At the HSE06 level, the $\mathrm{Na_{Sr}}$–$\mathrm{Na_{Sr}}$ pair in tetragonal SrTiO$_{3}$ (I4/mcm) (charge -1, spin 1/2, about C1 symmetry, nucleus: Ti with 6 O at 1.84 to 2.09 Å, 2.07 Å from the atom with the most spin, mean of 2 alike) (remark: this charge is never the stable one; some of the distortion may be the host's own) shows a principal ⁴⁷Ti hyperfine value (smallest in size) of 2.84 MHz, a principal ⁴⁷Ti hyperfine value (middle in size) of 3.41 MHz, a principal ⁴⁷Ti hyperfine value (largest in size) of 3.56 MHz and a core-polarization part of the isotropic ⁴⁷Ti hyperfine coupling of -1.28 MHz.

At the HSE06 level, the $\mathrm{Mg_{Ti}}$–$\mathrm{Va_{O}}$ pair in rutile TiO$_{2}$ (P4$_{2}$/mnm) (charge -1, spin 1/2, about C1 symmetry, nucleus: Ti with 6 O at 1.97 to 2.05 Å, with the most spin) (remark: hardly checked against measurements for such a metal; much of the isotropic part may be the PAW potential's error; the orbital term is left out, and may be large) shows a principal ⁴⁷Ti hyperfine value (smallest in size) of 11.5 MHz, a principal ⁴⁷Ti hyperfine value (middle in size) of 22.7 MHz, a principal ⁴⁷Ti hyperfine value (largest in size) of 59.1 MHz and a core-polarization part of the isotropic ⁴⁷Ti hyperfine coupling of 50.4 MHz.